Relaxed structures from a DFT study of interstitial N at the C core of the basal 30° Shockley partial in SiC (P63mc)

They can include metastable forms and reference structures, such as a clean host or a free molecule. Learned potentials proposed many of the starting structures, and made any amorphous part.

The defect in the dipole's cell (C448NSi448, charge -1), relaxed in r2SCAN:
897
Lattice="19.1785 -20.1684 -0.681 18.2296 20.1684 0.7312 0 0 12.3107" pbc="T T T"
C 15.368 -0.331 0.032
C 19.052 -2.834 0.142
Si 20.816 -2.2 0.122
Si 11.774 0.262 0.074
C 17.271 -17.957 0.199
Si 20.836 -17.332 0.207
C 20.897 -5.353 0.236
Si 19.104 -4.728 0.218
C 13.727 -2.858 0.236
C 24.433 -2.8 0.18
Si 15.474 -2.219 0.162
Si 26.209 -2.137 0.195
C 15.553 -15.435 0.288
C 20.886 -15.44 0.257
Si 19.114 -14.808 0.264
C 19.141 -12.913 0.292
C 24.5 -12.922 0.32
Si 15.585 -12.287 0.324
Si 20.926 -12.289 0.294
C 15.593 -10.403 0.321
C 20.932 -10.397 0.303
Si 17.368 -9.771 0.299
Si 22.714 -9.762 0.325
C 12.034 -7.892 0.349
C 17.361 -7.878 0.278
C 22.706 -7.86 0.317
Si 15.579 -7.258 0.291
Si 20.918 -7.243 0.281
C 15.559 -5.374 0.257
Si 13.774 -4.748 0.293
Si 24.473 -4.696 0.275
C 13.806 -12.905 0.363
C 10.258 -10.392 0.426
C 26.288 -10.401 0.388
Si 12.037 -9.772 0.372
Si 10.255 -7.277 0.411
Si 26.285 -7.211 0.393
C 10.253 -5.408 0.416
C 26.281 -5.299 0.359
Si 10.226 -2.258 0.424
C 10.204 -0.469 0.372
Si 28.071 -9.767 0.454
C 28.067 -7.854 0.479
Si 8.482 -4.783 0.52
Si 29.896 -4.698 0.546
C 31.674 -5.35 0.601
C 8.479 -2.919 0.597
C 29.941 -2.801 0.606
C 3.218 -2.846 0.685
Si 5 -2.221 0.678
Si 31.755 -2.192 0.695
C 5.061 -0.326 0.788
C 31.881 -0.297 0.842
Si 8.656 0.248 0.813
Si 3.322 0.313 0.8
Si 35.424 0.321 0.847
Si 30.144 0.344 0.913
C 3.422 2.205 0.89
C 8.821 2.142 1.042
C 30.203 2.242 1.027
Si 7.043 2.796 0.966
Si 33.741 2.845 0.965
C 7.082 4.696 1.011
Si 5.301 5.342 0.976
Si 7.112 7.861 1.047
Si 28.481 2.971 1.142
Si 10.699 5.297 1.13
Si 32.018 5.375 1.07
C 10.691 7.215 1.13
C 28.491 4.826 1.163
Si 26.711 5.42 1.24
C 26.709 7.296 1.232
Si 12.473 7.853 1.206
Si 28.489 7.905 1.172
C 12.465 9.756 1.218
Si 24.927 10.397 1.231
C 24.927 12.275 1.231
C 25 2.251 1.313
Si 12.527 2.783 1.336
C 12.501 4.687 1.254
C 17.867 4.725 1.35
C 23.183 4.751 1.32
Si 16.077 5.348 1.318
Si 21.404 5.371 1.339
C 16.053 7.246 1.28
C 21.384 7.263 1.309
Si 17.828 7.875 1.302
Si 23.154 7.895 1.285
C 17.818 9.765 1.294
C 23.149 9.772 1.27
Si 14.249 10.39 1.263
Si 19.597 10.398 1.296
C 14.254 12.292 1.286
C 19.603 12.291 1.307
Si 12.473 12.923 1.251
Si 17.828 12.915 1.315
Si 23.159 12.907 1.279
C 17.852 14.804 1.349
C 23.173 14.789 1.316
Si 16.082 15.438 1.346
Si 25.074 0.352 1.433
C 14.351 2.19 1.408
C 19.709 2.215 1.418
Si 17.919 2.835 1.413
Si 23.224 2.864 1.367
Si 21.412 15.431 1.351
C 16.132 17.334 1.409
Si 17.923 17.964 1.43
C 18.057 -0.322 1.544
C 23.344 -0.298 1.519
Si 19.804 0.319 1.516
C 18.004 19.86 1.51
C 12.746 -0.358 1.649
Si 14.479 0.291 1.573
C 19.931 -17.958 1.732
Si 18.168 -17.329 1.747
C 16.392 -2.846 1.703
C 21.731 -2.823 1.685
Si 18.146 -2.21 1.665
Si 23.501 -2.182 1.683
C 18.215 -15.439 1.798
Si 16.447 -14.805 1.826
Si 21.792 -14.813 1.806
C 21.818 -12.913 1.833
Si 18.252 -12.289 1.835
C 18.26 -10.402 1.838
Si 20.039 -9.767 1.838
C 14.699 -7.887 1.84
C 20.031 -7.871 1.821
Si 18.247 -7.252 1.81
C 18.225 -5.365 1.769
C 23.582 -5.334 1.816
Si 16.438 -4.738 1.776
Si 21.782 -4.718 1.769
C 27.208 -2.721 1.815
Si 12.839 -2.237 1.785
C 16.471 -12.913 1.854
Si 12.924 -12.275 1.913
Si 23.606 -12.293 1.856
C 12.929 -10.399 1.903
C 23.61 -10.394 1.872
Si 14.704 -9.773 1.863
Si 25.394 -9.759 1.917
C 25.388 -7.846 1.921
Si 12.918 -7.271 1.876
Si 23.597 -7.23 1.86
C 12.907 -5.396 1.854
Si 11.129 -4.775 1.943
Si 27.192 -4.654 1.904
Si 9.365 -9.773 1.973
C 9.363 -7.899 1.958
Si 7.589 -7.278 2.029
Si 28.966 -7.223 2.036
C 11.103 -2.897 1.957
C 7.594 -5.408 2.062
C 28.976 -5.317 2.053
Si 5.837 -4.751 2.123
Si 29.052 -2.159 2.146
Si 32.582 -4.722 2.165
C 5.862 -2.861 2.195
C 32.633 -2.825 2.233
Si 7.646 -2.253 2.166
Si 2.349 -2.208 2.236
Si 34.433 -2.201 2.275
C 7.727 -0.362 2.321
C 2.421 -0.313 2.321
Si 0.67 0.319 2.333
Si 5.987 0.292 2.338
Si 27.636 0.549 2.347
C 34.522 -0.306 2.374
Si 32.764 0.329 2.407
Si 4.339 2.825 2.448
C 29.275 -0.293 2.457
C 6.11 2.184 2.471
C 32.846 2.219 2.5
C 4.39 4.719 2.499
Si 9.784 2.728 2.631
Si 31.094 2.861 2.568
C 9.795 4.653 2.639
C 31.126 4.749 2.615
Si 8.003 5.311 2.57
C 8.009 7.226 2.592
C 27.621 2.368 2.705
Si 29.371 5.418 2.694
C 29.378 7.294 2.703
Si 9.794 7.852 2.657
C 9.788 9.759 2.683
Si 11.57 10.394 2.748
Si 25.852 2.917 2.823
C 25.828 4.789 2.797
Si 13.399 5.331 2.792
Si 24.055 5.395 2.843
C 13.378 7.235 2.759
C 18.721 7.254 2.848
C 24.044 7.279 2.821
Si 15.155 7.866 2.808
Si 20.493 7.883 2.846
Si 25.818 7.902 2.778
C 15.145 9.76 2.808
C 20.486 9.769 2.833
C 25.816 9.774 2.761
Si 16.926 10.394 2.831
Si 22.262 10.401 2.814
C 11.57 12.302 2.775
C 16.932 12.291 2.848
C 22.267 12.288 2.819
Si 15.153 12.916 2.835
Si 20.496 12.914 2.848
C 11.618 2.137 2.872
C 22.359 2.229 2.925
Si 15.248 2.824 2.931
Si 20.578 2.846 2.944
C 15.196 4.716 2.859
C 20.528 4.735 2.888
Si 18.745 5.359 2.883
C 15.178 14.808 2.869
C 20.516 14.8 2.883
Si 18.75 15.436 2.899
C 26.054 -0.248 2.988
Si 22.446 0.335 3.038
C 17.05 2.208 2.962
C 18.794 17.33 2.959
C 15.445 -0.334 3.1
C 20.701 -0.311 3.078
Si 17.17 0.311 3.069
C 19.052 -2.834 3.221
Si 15.502 -2.222 3.235
Si 20.814 -2.199 3.201
Si 11.813 0.239 3.191
C 17.27 -17.956 3.276
Si 20.836 -17.332 3.284
C 20.887 -15.441 3.335
Si 19.114 -14.809 3.342
C 15.57 -5.38 3.334
C 20.897 -5.353 3.314
Si 19.104 -4.728 3.297
C 13.762 -2.876 3.307
C 24.449 -2.787 3.257
Si 26.236 -2.118 3.278
C 15.553 -15.434 3.365
C 13.807 -12.905 3.441
C 19.141 -12.913 3.37
C 24.501 -12.922 3.397
Si 15.586 -12.289 3.401
Si 20.926 -12.289 3.372
C 15.594 -10.406 3.397
C 20.932 -10.398 3.381
Si 12.037 -9.776 3.449
Si 17.37 -9.772 3.377
Si 22.714 -9.763 3.403
C 12.035 -7.898 3.427
C 17.365 -7.881 3.356
C 22.706 -7.862 3.395
Si 15.585 -7.262 3.368
Si 20.918 -7.244 3.359
C 26.283 -5.298 3.435
Si 13.788 -4.761 3.368
Si 24.479 -4.689 3.353
C 10.257 -10.393 3.504
C 26.288 -10.401 3.466
Si 28.072 -9.767 3.532
Si 10.252 -7.291 3.484
Si 26.285 -7.211 3.47
C 10.249 -5.429 3.49
C 28.067 -7.853 3.557
Si 8.48 -4.792 3.596
Si 29.894 -4.7 3.629
Si 10.252 -2.338 3.562
C 31.673 -5.35 3.679
C 8.482 -2.92 3.675
C 29.937 -2.803 3.696
C 3.215 -2.845 3.759
Si 4.996 -2.219 3.751
Si 31.749 -2.187 3.779
C 5.072 -0.325 3.855
C 31.861 -0.293 3.938
Si 8.604 0.242 3.867
Si 3.327 0.312 3.872
Si 35.424 0.321 3.925
Si 30.103 0.352 4.008
C 3.424 2.204 3.967
Si 7.041 2.798 4.04
Si 33.741 2.846 4.043
C 10.266 -0.517 4.055
C 8.824 2.134 4.107
C 30.206 2.24 4.111
C 7.086 4.695 4.088
Si 5.302 5.342 4.053
Si 32.019 5.374 4.147
Si 7.112 7.862 4.124
Si 28.475 2.927 4.229
C 28.487 4.801 4.245
Si 10.707 5.306 4.198
C 10.694 7.22 4.204
Si 28.488 7.906 4.25
C 12.509 4.693 4.32
Si 26.713 5.414 4.318
C 26.71 7.292 4.31
Si 12.476 7.856 4.283
C 12.466 9.757 4.295
C 23.149 9.773 4.346
Si 14.25 10.391 4.341
Si 24.926 10.397 4.308
C 24.927 12.276 4.306
Si 12.473 12.923 4.329
C 24.999 2.261 4.388
Si 12.55 2.795 4.396
Si 23.224 2.865 4.443
C 17.867 4.726 4.43
C 23.182 4.752 4.397
Si 16.078 5.349 4.398
Si 21.404 5.371 4.416
C 16.053 7.247 4.359
C 21.384 7.263 4.386
Si 17.828 7.875 4.381
Si 23.154 7.895 4.362
C 17.818 9.765 4.372
Si 19.597 10.398 4.374
C 14.254 12.292 4.364
C 19.603 12.291 4.385
Si 17.828 12.915 4.393
Si 23.159 12.907 4.355
C 17.852 14.804 4.427
C 23.172 14.789 4.39
Si 16.082 15.438 4.424
Si 21.41 15.431 4.427
Si 25.113 0.369 4.495
C 14.374 2.194 4.473
C 19.711 2.216 4.499
Si 17.921 2.836 4.494
C 16.133 17.334 4.486
Si 17.923 17.964 4.508
C 18.06 -0.32 4.638
C 23.363 -0.289 4.581
Si 14.567 0.297 4.614
Si 19.806 0.32 4.603
C 18.003 19.859 4.59
Si 18.15 -2.208 4.748
C 12.89 -0.367 4.659
C 19.933 -17.959 4.81
Si 18.169 -17.33 4.825
C 18.227 -5.365 4.849
Si 21.783 -4.716 4.846
C 16.396 -2.845 4.789
C 21.734 -2.819 4.761
Si 12.879 -2.263 4.845
Si 23.505 -2.174 4.756
C 18.216 -15.44 4.876
Si 16.447 -14.806 4.905
Si 21.792 -14.812 4.883
C 16.471 -12.913 4.933
C 21.818 -12.914 4.91
Si 18.252 -12.29 4.914
Si 23.608 -12.294 4.934
C 18.26 -10.402 4.916
C 23.61 -10.395 4.95
Si 14.708 -9.778 4.941
Si 20.039 -9.768 4.916
C 14.707 -7.896 4.917
C 20.031 -7.872 4.9
Si 18.247 -7.253 4.889
Si 23.598 -7.23 4.936
C 12.93 -5.423 4.93
C 23.583 -5.334 4.891
Si 16.441 -4.738 4.856
C 27.199 -2.731 4.896
Si 12.925 -12.275 4.99
C 12.93 -10.4 4.981
Si 25.394 -9.759 4.995
C 9.362 -7.901 5.037
C 25.389 -7.846 4.999
Si 12.93 -7.287 4.953
Si 11.153 -4.833 5.01
Si 27.189 -4.657 4.982
C 11.169 -3.007 5.009
Si 9.365 -9.775 5.052
Si 7.588 -7.28 5.106
Si 28.966 -7.225 5.115
C 7.589 -5.412 5.136
C 28.974 -5.321 5.132
Si 5.832 -4.757 5.199
Si 32.584 -4.723 5.242
Si 7.615 -2.255 5.24
Si 29.023 -2.148 5.225
C 5.846 -2.868 5.268
C 32.638 -2.828 5.309
Si 2.353 -2.208 5.314
Si 34.435 -2.201 5.351
C 7.667 -0.362 5.388
C 2.432 -0.313 5.399
C 34.528 -0.306 5.45
Si 0.674 0.318 5.412
Si 5.963 0.297 5.422
C 29.163 -0.263 5.518
Si 32.776 0.331 5.477
C 6.108 2.186 5.545
Si 4.34 2.828 5.525
C 32.849 2.221 5.577
Si 31.098 2.863 5.642
C 4.391 4.72 5.576
Si 8.006 5.313 5.646
C 10.344 -0.501 5.681
Si 9.816 2.766 5.684
C 9.806 4.67 5.706
C 31.128 4.751 5.692
C 8.01 7.226 5.669
Si 9.795 7.85 5.736
C 27.592 2.372 5.778
Si 29.372 5.42 5.763
C 13.375 7.234 5.838
C 29.378 7.295 5.777
C 9.788 9.758 5.761
C 25.815 9.774 5.838
Si 11.57 10.393 5.826
C 11.662 2.168 5.929
Si 25.838 2.928 5.898
C 15.193 4.716 5.939
C 25.822 4.796 5.877
Si 13.395 5.33 5.872
Si 24.051 5.399 5.921
C 18.721 7.254 5.926
C 24.042 7.281 5.899
Si 15.154 7.866 5.887
Si 20.494 7.883 5.924
Si 25.818 7.902 5.855
C 15.144 9.76 5.886
C 20.486 9.768 5.911
Si 16.926 10.394 5.909
Si 22.262 10.4 5.891
C 11.57 12.302 5.853
C 16.932 12.291 5.926
C 22.266 12.286 5.895
Si 15.154 12.915 5.913
Si 20.496 12.914 5.925
C 15.179 14.807 5.947
C 25.948 -0.285 6.044
C 17.044 2.208 6.044
C 22.362 2.229 6.004
Si 15.243 2.824 6.012
Si 20.58 2.846 6.024
C 20.529 4.735 5.967
Si 18.746 5.36 5.963
C 20.516 14.801 5.96
Si 18.751 15.436 5.976
C 18.796 17.331 6.037
Si 11.941 0.271 6.099
Si 22.458 0.335 6.11
Si 27.591 0.553 6.141
C 15.421 -0.33 6.201
C 20.71 -0.311 6.159
Si 17.159 0.311 6.163
C 19.054 -2.833 6.303
C 24.432 -2.8 6.336
Si 15.5 -2.219 6.321
Si 20.818 -2.199 6.28
C 17.27 -17.957 6.355
Si 20.839 -17.334 6.362
C 15.553 -15.435 6.444
C 20.889 -15.442 6.412
Si 19.115 -14.809 6.42
C 19.142 -12.913 6.448
Si 20.926 -12.29 6.45
C 17.364 -7.881 6.434
Si 15.584 -7.261 6.446
Si 20.918 -7.244 6.436
C 15.568 -5.378 6.413
C 20.898 -5.353 6.392
Si 13.787 -4.759 6.447
Si 19.105 -4.728 6.376
Si 24.473 -4.696 6.431
C 13.758 -2.869 6.395
Si 26.208 -2.137 6.35
C 13.806 -12.905 6.519
C 24.503 -12.926 6.475
Si 15.585 -12.289 6.48
C 15.594 -10.406 6.478
C 20.933 -10.398 6.459
C 26.289 -10.402 6.543
Si 12.037 -9.775 6.528
Si 17.37 -9.772 6.455
Si 22.715 -9.762 6.481
C 12.033 -7.897 6.505
C 22.707 -7.861 6.472
Si 26.285 -7.211 6.549
C 26.281 -5.299 6.514
Si 10.232 -2.281 6.482
C 10.257 -10.394 6.582
Si 28.071 -9.767 6.61
C 28.067 -7.854 6.635
Si 10.25 -7.29 6.566
C 10.245 -5.427 6.564
Si 8.948 0.297 6.608
Si 8.477 -4.784 6.663
Si 29.896 -4.698 6.701
C 8.466 -2.91 6.731
C 31.674 -5.35 6.756
C 3.218 -2.845 6.838
C 29.941 -2.801 6.761
Si 5.002 -2.226 6.836
Si 31.755 -2.192 6.85
C 5.085 -0.328 6.943
C 31.881 -0.297 6.997
Si 3.335 0.31 6.957
Si 35.423 0.321 7.004
C 3.429 2.203 7.045
Si 30.143 0.344 7.068
C 8.863 2.133 7.141
Si 7.064 2.781 7.101
Si 33.741 2.845 7.121
Si 5.309 5.336 7.129
C 30.203 2.242 7.182
C 7.095 4.686 7.161
Si 32.018 5.374 7.226
Si 7.113 7.86 7.202
Si 28.481 2.971 7.298
C 28.491 4.826 7.319
Si 10.699 5.297 7.287
C 10.69 7.214 7.286
Si 28.488 7.904 7.328
C 12.502 4.695 7.405
Si 26.711 5.419 7.395
C 16.052 7.246 7.438
C 26.709 7.295 7.388
Si 12.473 7.853 7.363
Si 23.154 7.895 7.44
C 12.465 9.755 7.373
C 23.149 9.773 7.425
Si 14.249 10.39 7.419
Si 24.927 10.396 7.386
C 14.253 12.291 7.442
C 24.927 12.275 7.384
Si 12.473 12.923 7.407
Si 23.158 12.903 7.431
C 25 2.252 7.469
Si 12.535 2.8 7.483
Si 23.224 2.864 7.524
C 17.865 4.726 7.509
C 23.183 4.751 7.476
Si 16.075 5.348 7.478
Si 21.404 5.371 7.495
C 21.384 7.263 7.465
Si 17.828 7.875 7.459
C 17.818 9.765 7.45
Si 19.597 10.398 7.452
C 19.603 12.291 7.463
Si 17.829 12.915 7.471
C 17.853 14.804 7.505
C 23.17 14.781 7.466
Si 16.082 15.438 7.502
Si 21.411 15.43 7.505
Si 25.074 0.352 7.59
C 14.35 2.194 7.555
C 19.707 2.215 7.577
Si 17.917 2.835 7.574
C 16.132 17.334 7.565
Si 17.924 17.964 7.586
C 12.718 -0.352 7.737
C 18.055 -0.32 7.719
C 23.344 -0.298 7.677
Si 14.475 0.297 7.701
Si 19.804 0.32 7.683
C 18.002 19.859 7.668
C 21.731 -2.823 7.843
Si 18.147 -2.209 7.828
Si 23.501 -2.182 7.839
C 19.933 -17.959 7.887
Si 18.17 -17.329 7.902
C 18.225 -5.364 7.927
Si 16.438 -4.737 7.936
Si 21.782 -4.718 7.925
C 16.392 -2.844 7.871
Si 12.834 -2.243 7.914
C 18.216 -15.44 7.953
Si 16.448 -14.805 7.982
Si 21.795 -14.814 7.96
C 16.472 -12.913 8.011
C 21.819 -12.914 7.988
Si 18.252 -12.29 7.991
Si 23.608 -12.295 8.011
C 18.26 -10.402 7.994
C 23.61 -10.396 8.027
Si 14.704 -9.772 8.019
Si 20.039 -9.767 7.994
C 14.698 -7.885 7.994
C 20.031 -7.871 7.977
Si 12.917 -7.269 8.029
Si 18.246 -7.252 7.966
Si 23.598 -7.23 8.016
C 12.904 -5.392 8.005
C 23.582 -5.334 7.972
C 11.095 -2.887 8.044
C 27.208 -2.721 7.97
Si 12.924 -12.275 8.069
C 12.929 -10.399 8.059
Si 9.365 -9.774 8.131
Si 25.394 -9.76 8.072
C 9.363 -7.9 8.117
C 25.388 -7.847 8.077
Si 11.125 -4.773 8.068
Si 27.192 -4.654 8.059
N 9.137 -0.511 8.104
Si 7.589 -7.279 8.183
Si 28.966 -7.223 8.192
C 7.593 -5.409 8.213
C 28.976 -5.317 8.209
Si 5.826 -4.771 8.278
Si 32.582 -4.722 8.32
Si 29.053 -2.159 8.301
C 5.837 -2.898 8.351
C 32.633 -2.825 8.388
Si 7.612 -2.307 8.354
Si 2.353 -2.21 8.391
Si 34.433 -2.201 8.43
C 2.427 -0.314 8.473
C 34.521 -0.306 8.53
Si 0.674 0.318 8.488
Si 6.039 0.31 8.47
Si 27.636 0.549 8.503
C 29.275 -0.293 8.612
Si 32.763 0.329 8.563
C 6.132 2.194 8.615
Si 4.351 2.825 8.599
C 7.718 -0.466 8.692
C 32.846 2.219 8.655
Si 31.094 2.861 8.724
C 4.395 4.718 8.653
Si 8.003 5.306 8.726
C 8.008 7.222 8.747
Si 9.785 2.71 8.786
C 9.789 4.64 8.793
C 31.126 4.749 8.771
Si 29.371 5.418 8.85
Si 9.792 7.849 8.815
C 9.787 9.757 8.839
C 27.621 2.368 8.861
C 13.375 7.233 8.917
C 29.377 7.294 8.859
Si 25.818 7.902 8.933
C 25.816 9.774 8.917
Si 11.57 10.392 8.903
C 11.57 12.301 8.931
C 11.619 2.158 9.012
Si 25.853 2.917 8.979
C 15.189 4.713 9.017
C 20.528 4.735 9.045
C 25.828 4.79 8.953
Si 13.392 5.329 8.953
Si 18.745 5.359 9.04
Si 24.055 5.396 8.999
C 18.721 7.254 9.004
C 24.044 7.28 8.977
Si 15.154 7.865 8.965
Si 20.493 7.883 9.001
C 15.144 9.76 8.964
C 20.486 9.768 8.988
Si 16.926 10.394 8.987
Si 22.262 10.4 8.969
C 16.932 12.291 9.004
C 22.267 12.287 8.975
Si 15.153 12.915 8.991
Si 20.497 12.914 9.003
C 15.178 14.808 9.024
C 20.517 14.8 9.039
C 26.055 -0.248 9.143
C 17.034 2.206 9.121
C 22.358 2.229 9.082
Si 15.232 2.82 9.093
Si 20.577 2.846 9.102
Si 18.751 15.436 9.054
C 18.796 17.33 9.115
C 20.7 -0.312 9.239
Si 11.767 0.267 9.236
Si 17.131 0.309 9.233
Si 22.446 0.335 9.196
C 10.059 -0.49 9.326
C 15.375 -0.331 9.266
C 17.271 -17.957 9.431
Si 20.841 -17.334 9.437
C 19.051 -2.834 9.381
C 24.45 -2.787 9.412
Si 15.477 -2.22 9.394
Si 20.814 -2.199 9.359
Si 26.237 -2.118 9.434
C 15.554 -15.435 9.52
C 20.889 -15.442 9.489
Si 19.116 -14.81 9.497
C 19.142 -12.914 9.526
Si 20.926 -12.289 9.527
C 20.932 -10.398 9.536
Si 17.368 -9.77 9.532
C 17.361 -7.878 9.511
Si 15.579 -7.257 9.524
Si 20.918 -7.244 9.515
C 15.558 -5.373 9.489
C 20.896 -5.353 9.471
Si 13.773 -4.748 9.524
Si 19.103 -4.728 9.454
Si 24.48 -4.69 9.508
C 13.727 -2.857 9.465
C 13.807 -12.904 9.597
C 24.5 -12.923 9.553
Si 15.585 -12.287 9.557
C 15.592 -10.403 9.554
C 26.288 -10.402 9.621
Si 12.037 -9.772 9.605
Si 22.714 -9.763 9.558
C 12.035 -7.893 9.582
C 22.706 -7.862 9.55
Si 10.257 -7.28 9.639
Si 26.286 -7.211 9.625
C 10.255 -5.412 9.638
C 26.283 -5.299 9.59
Si 10.221 -2.333 9.636
C 10.258 -10.391 9.66
Si 28.071 -9.768 9.687
C 28.067 -7.854 9.712
C 31.673 -5.35 9.834
Si 8.48 -4.805 9.757
Si 29.894 -4.7 9.784
C 8.479 -2.951 9.841
C 3.218 -2.845 9.917
C 29.937 -2.803 9.851
Si 5.003 -2.224 9.905
Si 31.749 -2.187 9.935
C 5.099 -0.325 9.985
Si 3.342 0.311 10.016
C 31.861 -0.293 10.093
Si 35.425 0.321 10.08
C 3.432 2.203 10.118
Si 8.615 0.25 10.24
Si 30.103 0.352 10.163
Si 7.043 2.797 10.203
Si 33.741 2.846 10.198
C 7.086 4.694 10.245
Si 5.303 5.341 10.209
C 8.826 2.131 10.289
C 30.206 2.24 10.266
Si 32.019 5.375 10.303
Si 7.112 7.86 10.28
Si 28.476 2.927 10.384
C 28.487 4.801 10.4
Si 10.694 5.292 10.363
C 10.689 7.212 10.361
Si 12.472 7.851 10.44
Si 28.488 7.907 10.406
C 25 2.261 10.543
C 12.497 4.689 10.481
Si 26.713 5.415 10.474
C 16.052 7.245 10.515
C 21.384 7.263 10.542
C 26.71 7.293 10.465
Si 17.827 7.875 10.536
Si 23.154 7.895 10.518
C 12.464 9.754 10.451
C 17.818 9.764 10.528
C 23.15 9.773 10.502
Si 14.248 10.389 10.497
Si 19.597 10.398 10.529
Si 24.927 10.398 10.464
C 14.253 12.291 10.519
C 19.603 12.291 10.541
C 24.929 12.277 10.462
Si 12.473 12.923 10.485
Si 17.829 12.915 10.548
Si 23.158 12.903 10.513
Si 25.114 0.369 10.65
C 14.339 2.19 10.634
Si 12.52 2.789 10.569
Si 17.912 2.833 10.65
Si 23.225 2.865 10.598
C 17.864 4.724 10.585
C 23.183 4.752 10.552
Si 16.074 5.346 10.555
Si 21.405 5.372 10.572
C 17.853 14.804 10.582
C 23.171 14.78 10.551
Si 16.083 15.438 10.579
Si 21.412 15.43 10.584
C 16.133 17.333 10.641
C 23.365 -0.289 10.736
C 19.703 2.214 10.654
Si 17.925 17.964 10.663
C 18.004 19.859 10.743
C 12.685 -0.352 10.828
C 18.038 -0.322 10.789
Si 14.442 0.292 10.78
Si 19.793 0.319 10.757
C 16.38 -2.842 10.943
C 21.735 -2.82 10.916
Si 18.138 -2.21 10.902
Si 23.506 -2.174 10.911
C 19.934 -17.959 10.963
Si 18.17 -17.33 10.979
C 18.216 -15.44 11.031
Si 21.791 -14.812 11.038
Si 18.244 -7.251 11.044
C 18.221 -5.363 11.004
C 23.583 -5.334 11.046
Si 16.432 -4.735 11.012
Si 21.784 -4.716 11.001
Si 12.821 -2.236 11.003
Si 16.447 -14.805 11.059
C 16.471 -12.912 11.088
C 21.817 -12.913 11.066
Si 12.925 -12.273 11.145
Si 18.252 -12.289 11.068
Si 23.607 -12.293 11.089
C 12.929 -10.397 11.137
C 18.259 -10.401 11.071
C 23.61 -10.395 11.105
Si 14.704 -9.772 11.096
Si 20.038 -9.767 11.071
Si 25.394 -9.759 11.15
C 14.699 -7.886 11.073
C 20.029 -7.871 11.055
Si 12.92 -7.269 11.108
Si 23.598 -7.23 11.092
C 12.908 -5.396 11.086
Si 27.189 -4.658 11.137
C 27.199 -2.731 11.052
Si 9.367 -9.769 11.208
C 9.366 -7.892 11.193
C 25.389 -7.846 11.154
Si 11.13 -4.781 11.166
C 11.105 -2.915 11.163
Si 7.588 -7.28 11.265
Si 28.966 -7.225 11.27
C 7.592 -5.414 11.3
C 28.974 -5.321 11.287
Si 5.834 -4.756 11.356
Si 32.584 -4.723 11.397
C 5.853 -2.868 11.427
Si 7.628 -2.255 11.416
Si 29.023 -2.148 11.38
C 32.638 -2.828 11.464
Si 2.355 -2.208 11.469
Si 34.435 -2.201 11.506
C 2.437 -0.312 11.546
C 7.644 -0.372 11.646
C 34.529 -0.306 11.604
Si 0.678 0.318 11.563
Si 5.95 0.294 11.576
Si 32.776 0.331 11.632
C 29.163 -0.263 11.673
C 6.103 2.187 11.705
C 32.85 2.22 11.732
Si 4.338 2.828 11.681
C 4.389 4.721 11.732
Si 31.098 2.863 11.797
C 31.128 4.751 11.847
Si 8.003 5.311 11.806
C 8.007 7.225 11.826
C 27.592 2.371 11.934
Si 9.79 2.732 11.885
C 9.793 4.655 11.875
Si 29.373 5.421 11.919
C 29.378 7.295 11.933
Si 9.793 7.849 11.892
C 9.787 9.757 11.916
C 25.823 4.796 12.032
Si 13.39 5.324 12.03
C 13.374 7.23 11.993
Si 15.153 7.864 12.042
Si 25.819 7.904 12.01
C 15.144 9.759 12.041
C 25.817 9.777 11.994
Si 11.57 10.393 11.981
Si 22.262 10.4 12.048
C 11.57 12.301 12.008
C 11.625 2.163 12.106
Si 25.838 2.928 12.053
C 15.188 4.711 12.094
C 20.529 4.735 12.121
Si 18.746 5.359 12.116
Si 24.052 5.399 12.076
C 18.722 7.254 12.081
C 24.043 7.282 12.054
Si 20.494 7.883 12.079
C 20.486 9.768 12.066
Si 16.925 10.393 12.065
C 16.932 12.29 12.081
C 22.267 12.286 12.054
Si 15.154 12.915 12.068
Si 20.496 12.914 12.081
C 15.179 14.807 12.102
C 20.517 14.8 12.117
Si 18.751 15.436 12.132
C 25.949 -0.285 12.199
C 17.033 2.205 12.198
C 22.362 2.229 12.157
Si 15.229 2.817 12.17
Si 20.579 2.846 12.177
C 18.797 17.331 12.193
C 20.709 -0.312 12.307
Si 17.126 0.309 12.307
Si 22.457 0.335 12.261
Si 27.591 0.553 12.297
